PBEsol gives WIrNi2Ge2 (P4mm) a volume of 13.2 Å³/atom.
r2SCAN gives BiCrF6 (R-3) (remark: doubtful: it relaxed to a cell whose proportions differ from the given one's by over 8%) a volume of 14.4 Å³/atom.
HSE12 predicts that CuPt₈ (#139) has a volume of 14.7 Å³/atom.
PBEsol gives Ge₄Nb₄TaTi (#83) ((110) in-plane biaxial strain of +0.75%) a volume of 16.4 Å³/atom.